Computed values

1. the aqueous cleavage of the Si-Si bond of Si(SiH3)2(OH)-SiH3 (a cluster model of silicon) by water, 6 further explicit waters, in pure water, associative path: ωB97M-V/C-PCM//B3LYP-D4 (remark: this method missed its lab check; in ωB97M-V/SMD it lies below a neighboring minimum, so is no barrier from that side) relative Gibbs energy of the third transition state (hydrogen transfer, 25 °C, separated reactants = 0) 90.6 kJ/mol
2. beta-Si3N4 [P63/m], complex formed by Ge substituting for Si and a vacancy on the Si sublattice (GeSi–VSi), charge -1, spin 1/2, about C1 symmetry, nucleus: Si with 4 N at 1.69 to 1.75 Å, 1.69 Å from the atom with the most spin: hybrid DFT (HSE06) (remark: the isotropic part lacks core polarization) Fermi-contact hyperfine coupling a for silicon-29 27.4 MHz, anisotropic ²⁹Si hyperfine constant b (A∥ = a + 2b) -1.58 MHz
3. gas-phase dissociative electron attachment e⁻ + MoO2Cl2(NMe3) → MoO2Cl2⁻ + NMe3: PBE0-D3(BJ)//ωB97X-D3(BJ) (remark: not checked against measurements) minimum energy thermochemically required for the reaction at 0 K -1.74 eV
4. the reaction cyclo[C(C(C)(CH3))CHCHC(CO)CHCH]* → cyclo[C(C(C)(CH2))CHCHC(CO)CHCH]* + H* on Ru(10-11): harmonic transition-state theory on optB88-vdW//rev-vdW-DF2 (remark: the same calculation in rev-vdW-DF2 missed its lab check on barriers) log10 of the forward rate constant in s⁻¹ at 200 °C 5.4, log10 of the forward rate constant in s⁻¹ at 300 °C 6.7, log10 of the forward rate constant in s⁻¹ at 400 °C 7.6, base-10 logarithm of the per-site reverse rate constant in s⁻¹ at 300 °C and unit coverages 4.6
5. NiAl [Pm-3m], randomly placed Al atoms on Ni sites, 11.8 per 100 lattice sites, or 24% of the Ni sites: r2SCAN on PBEsol geometries (remark: a cell changed shape, which a film might not allow) Fermi-level DOS per atom 0.28 states/(eV atom)
6. amorphous phase of In-Ga-Zn-O with 2:1:1 cation stoichiometry, O atom (bonded to 3 In and 1 Zn; 3.35 Å from the defect) at an O vacancy (charge 0; the missing O was bonded to 2 In, 1 Ga and 1 Zn; nearest metals Zn at 1.4 Å, In at 2.3 Å, In at 2.4 Å, Ga at 2.4 Å and Zn at 3.5 Å): DFT (r2SCAN) (remark: such values missed their lab check; a learned potential made the glass; it may ionize in a larger cell; the sign means little, as η is near 1) ¹⁷O C_Q 2.54 MHz, quadrupolar asymmetry parameter ηQ 0.92
7. gas-phase reaction ZrI(OMe)3 → Zr(OMe)3 + I: r2SCAN-D4//PBE0-D3(BJ) (remark: not checked against measurements) bond dissociation energy at 298 K (as an enthalpy) 355.0 kJ/mol
8. Al-terminated Al3Ti(110) slab with W substituted at one Al site 4.0 Å below the surface: rev-vdW-DF2 W height above the topmost atoms of the clean surface -3.95 Å, W offset from the lattice site 0.02 Å, nearest W–Ti separation 2.71 Å, nearest W–Al separation 2.83 Å, QTAIM charge of W -1.51 e, maximum relaxation distance of any host atom 0.07 Å